First-principles data

| compound | case | method | remark | result |
|---|---|---|---|---|
| gaseous SnH3(OH) | name: trihydrido(hydroxo)tin | binary-encounter-Bethe (BEB) theory on G0W0 levels//ωB97X-D3(BJ) | this method missed its lab check | peak value of the total electron ionisation cross-section Q_ion 7.04 Å² |
| interstitial H in amorphous In2O3 (in cells of 150 atoms) | charge +1, as a hydroxyl whose O is bonded to In at 2.15 Å, In at 2.22 Å, In at 2.28 Å, with the next O 1.62 Å from H | r²SCAN | a learned potential made the glass; this method's wavenumbers just missed their lab check | calculated harmonic O-H stretch frequency 2957 cm⁻¹; d_O-H 1.004 Å; Bader atomic charge of H 0.62 e |
| gas-phase protolysis Si(CH3)3(N(CH3)2) + CH3SH → Si(CH3)2(N(CH3)2)(SCH3) + CH4 | - | ωB97X-D3(BJ) | - | first reactant's reacting Si–C bond length 1.87 Å; Mayer bond order of the reacting Si-C bond in the first reactant 1.13; Hirshfeld charge of Si in the first reactant 0.41 e; reacting H-S bond distance in reactant 2 1.34 Å; Mayer bond order of the second reactant's reacting hydrogen–sulfur bond 0.98 |
| surface-hydroxylated (0001) α-Al₂O₃ (areal density of bridging OH = 15.3 nm⁻²) | C atom (in C4H10AlO4; bonded to 3 H and C; one of 2 alike) of the adsorbed product of the step O-AlMe(OiPr)* + O3 → O-AlMe(OCMe2-OOOH)* (earlier: AlMe2(OiPr) monomer binds at O-H and loses Me as CH4), coverage 0.73 per nm² | r²SCAN ΔSCF on r²SCAN+rVV10 geometries | its lab check passed, but had no case like this; the product may have lower forms | C 1s binding energy (referenced to the vacuum level of the adsorbate-free surface, calibrated to one measured line) 289.03 eV |